Al₆Re [Cmcm], Al-rich by 0.2 at.%
functional: PBEsol + dilute-defect thermodynamics
remark: the same calculation in r2SCAN missed its lab check on diffusion in compounds; a lower path may exist
Q_eff for Re interstitial-mediated diffusion, ∥ b, 300 °C (E_f + E_m): 5.12 eV